According to r2SCAN+rVV10, antipolar orthorhombic (Pbca) ZrO2 with Ca on 3.12% of the cation sites and compensating vacancies on 1.56% of the O sites (clamped to the polar phase's (001) plane at +1% biaxial strain, in its own lowest orientation, one quasi-random Zr31CaO63 cell) has a CN_eff(Ca) of 6.0, an average bond distance of Ca to its bonded neighbors of 2.314 Å, a CN_eff(Zr) of 6.7, an average bond distance of Zr to its bonded neighbors of 2.151 Å, a CN_eff(O) of 3.4 and an average bond distance of O to its bonded neighbors of 2.151 Å.
At the ωB97M-V without VV10//ωB97X-D3(BJ) level, gaseous In(SiH3)2 (name: bis(silyl)indium) shows a μ of 0.48 D.
According to DD-PBE0, H interstitial in amorphous In-Zn-O (In:Zn = 2:1) (168-atom model no. 8) (remark: a learned potential made the glass; the activation energy is too high, to judge by measurements; corrected for the glass's own relaxation) has a migration energy for long-range transport measured from the global-minimum site, charge state +1 of 1.34 eV.
At the B2GP-PLYP-D3(BJ)//ωB97X-D3(BJ) level, gaseous FeI2(CO) (name: carbonyldiiodoiron) (remark: not checked against measurements; spin-contaminated) shows an adiabatic electron affinity (EA_a) of 3.03 eV.
According to HSE06 on r2SCAN geometries, an In atom (neighbours O at 2.15, 2.15, 2.20, 2.21, 2.28 and 2.32 Å; nearest metal Zn at 3.11 Å; 3.64 Å from the defect) at interstitial H (charge 0; as H on metal; nearest metals Zn at 1.7 Å, In at 2.1 Å, Zn at 2.4 Å, Zn at 2.9 Å and In at 3.0 Å) in non-crystalline In-Zn oxide of metal composition In:Zn = 1:1 (remark: a learned potential made the glass; the structure isn't a minimum in HSE06; this form is never the stable one in HSE06) has a s-projected atomic spin population (PAW sphere) of -0.001 electrons, an atomic p spin population (PAW sphere) of -0.001 electrons and an on-site d spin population (PAW sphere) of 0.000 electrons.
According to r²SCAN, the Σ11 (332)[1-10] symmetric tilt grain boundary in fcc Rh has a closest Rh-Rh approach of 2.46 Å.
At the r2SCAN+rVV10 level, HfCl4 adsorbed on a full inhibitor layer of bis(dimethylamino)dimethylsilane (bound by SiMe2(NMe2)2 → SiC6H17N2* + ½ H2; 2.0 per nm²), less one molecule per cell, on pristine Mo(110) (1.54 nm² surface unit cell) shows a nearest-neighbor distance from the molecule's Cl to surface Mo of 2.62 Å, a nearest-neighbor distance from the molecule's Hf to surface Mo of 2.83 Å, a vertical distance of the precursor's Hf above the undisturbed layer's highest heavy atom of -2.2 Å and a net QTAIM (Bader) charge of the adsorbed species of -0.90 e.
At the r²SCAN level, Ga,Sc-codoped t-ZrO2 (P42/nmc) with 6.25% Ga and 6.25% Sc on the cation sublattice and 3.12% of O sites vacant for charge compensation (zero external stress, random alloy modelled by one Zr28Ga2Sc2O62 SQS) (remark: the same calculation in r2SCAN+rVV10 missed its lab check; the polar phase is strongly distorted) shows an energy referenced to the polar Pca21 structure of -23.0 meV per formula unit.
According to rev-vdW-DF2//r2SCAN+rVV10, the removal of one surface atom as PtI2(g) on platinum (111) surface, bare before adsorption, with 11.2 × 10¹⁴ I atoms/cm² adsorbed (surface unit cell of 0.80 nm²) (remark: not checked against measurements; a rebuilt layer, which a real surface needn't reach; an upper bound) has a removal energy at the easiest site found, with any ligands taken from the surface of 3.70 eV.
At the r²SCAN level, polar o-ZrO2 with 6.25% of the cations replaced by Gd and 1.56% of the O sites left vacant as compensation ((111) thin film, in-plane biaxial strain 0%, one Zr30Gd2O63 quasirandom supercell, homogeneous ferroelectric switching along the polar/spacer layer-exchange path) (remark: not checked against measurements) shows a barrier height for polarization switching of 20.8 meV per formula unit, a reaction energy of polarization switching, E_final − E_initial, without dopant rearrangement of 4.8 meV per formula unit and a c-axis spontaneous polarization, half the polarization change on switching of 46.0 μC cm⁻².
According to r²SCAN, a Zn atom (bonded to 3 O and 1 H; to 4 O without the defect; 1.57 Å from the defect) at an O vacancy holding one H (charge -1; as H on metal; the missing O was bonded to 2 Ga and 1 Zn; nearest metals Zn at 1.6 Å, Ga at 1.8 Å, Ga at 1.9 Å, Zn at 3.2 Å and In at 3.3 Å) in InGaZnO4 with an amorphous structure (remark: not checked against measurements; a learned potential made the glass; it may ionize in a larger cell; metals trap two of the electrons, and in HSE06 such forms are almost never as stable as charge +1; without the cell's charged background, about 0.2 eV higher per unit of positive charge; with the core hole its sign may differ) has an initial-state chemical shift of the Zn 1s binding energy from its mean in the defect-free film of 0.71 eV and a Zn 1s binding energy shift in the initial-state approximation, relative to the same atom without the defect of 0.66 eV.
According to PBE0-D3(BJ)//ωB97X-D3(BJ), gaseous ZrCl2Br⁻ (singlet, anion of: bromodichlorozirconium) (remark: a ground state's spin is unsure) has an electronic energy difference (triplet minus singlet) of -0.07 eV.
At the ωB97M-V/C-PCM//B3LYP-D4 level, the aqueous cleavage of the Si-F bond of Si(OSiH3)3-F (a cluster model of fluorinated SiO2) by acid hydrolysis with H3O⁺ (with 3 extra explicit water molecules and 1 M etchant, via an associative route other than the lowest route identified) (remark: this method missed its lab check; probably too high, as the hydronium must stay beside the bond) shows a free energy of activation ΔG_act (25 °C, max. rise from reactants or any prior minimum) of 126.4 kJ/mol.
According to PBE0-D3(BJ)/SMD//B3LYP-D4, the aqueous oxidation of the Ge-Ge bond of GeH(GeH3)2-GeH3 (a cluster model of germanium) by HO2⁻ (3 further explicit waters, etchant at 1 mol/L, one-step oxidation) (remark: this method missed its lab check) has a ΔG of the reactant complex vs. separated reactants (25 °C) of 15.7 kJ/mol, a Gibbs energy of the transition state relative to the separated reactants (2 Ge-O bonds form, Ge-Ge breaks and O-O breaks, 25 °C) of 109.8 kJ/mol and a Gibbs free energy of the product complex relative to the separated reactants at 25 °C of -303.8 kJ/mol.
At the HISS level, near-interfacial V_O defect containing 2 added H atoms, a-HfO2 on a-InGa3Zn2O8 (depth in a-HfO2 = 5.8 Å, relative to interface 1) (remark: one site in one model; a lower structure may be missing; not checked against measurements) shows a binding energy of 2 H relative to free atoms (positive = bound), in charge state +2 before and after of 4.84 eV and a binding energy against dissociation into 2 free H atoms (positive = bound), at E_F = E_C of amorphous InGa3Zn2O8 of 4.84 eV.
At the LDA on r2SCAN+rVV10 geometries level, a Pca2_1 Hf0.5Zr0.5O2 (111) slab in vacuum (5 cation layers) (c as the polar axis, Hf layers alternating with Zr layers, each surface carrying 4 adsorbed H2O per 45 Å²) (remark: not checked against measurements; includes the effect of the field from its faces' net charge) shows a surface excess energy per unit area relative to the parent crystal and gaseous H2O at 0 K, averaged over both sides of -0.595 J m⁻² and an E − E_ref (ref.: bulk monoclinic P21/c with isolated H2O at 0 K) of -125.4 meV per cation.